Simulation summary

[r2SCANh] TiPbSr2O6 [I4/m, No. 87]: calculated least direct gap = 3.12 eV, density = 6.67 g/cm³, energy above competing phases = 38 meV/atom